Li2O (Pnma), (010) surface, 7.7 Å film by r²SCAN → calculated E_gap 3.08 eV [experiment: bulk Li2O (Fm-3m): band gap = 8.0 eV (single crystal)]
Ti6InSb2 (P-62m), (10-10) surface, 18.8 Å thick by r²SCAN → average nearest-neighbor distance ⟨dNN⟩ 2.759 Å, vertical distance between the film's topmost and bottommost nuclei 17.06 Å, separation of the closest pair of atoms 2.658 Å